Formula, Space group, Case, Functional, Atomic volume [Å³/atom]
LaRu2SiGeN, I4mm, -, r2SCAN+rVV10+SOC, 17
Y6O, No. 162, -, TPSS, 27
SrNiIn3, No. 42, -, r2SCAN+rVV10, 24
CaMgAgY, No. 216, [110] axis strained uniaxially by +2.4%, DFT (PBEsol), 26
TiCuB, No. 63, -1.5% biaxial strain parallel to (001), DFT (r2SCAN), 11
Ca2LaN2, No. 12, -, HSE12s, 22
Y5AlSb6, No. 146, -, DFT (PBEsol), 34
Ru3Zn2Si, No. 10, -, r2SCAN+SOC, 13